Ca2MnSbO6 (C2/m), neutral Sb vacancy, 40-atom cell
functional: r2SCAN+rVV10
remark: not the ground state
net spin moment of the cell: 11 μB
largest spin moment on one atom: 2.552 μB

HfS₄Sb, P(S) (next to 2 Hf and 1 Sb) in a sheet, 1/24 substitution
functional: HSE
substitution energy: 2.09 eV